| Compound | Space group | Theory | Remark | Result |
|---|---|---|---|---|
| Cs2TmLuS4 | #164 | DFT-HSE06 | 4f levels left out | theoretical bandgap energy 3.05 eV |
| Ce2WN4 | #139 | DFT-r2SCAN | - | bulk modulus K 203 GPa |
| BaTeS3 | #33 | r2SCAN+rVV10 | - | single-crystal elastic constant C44 14.2 GPa; single-crystal elastic constant C55 16.5 GPa; single-crystal elastic constant C66 20.4 GPa |
| La3RuGe | #6 | DFT-r2SCAN | - | cell volume per atom 28.4 Å^3/atom |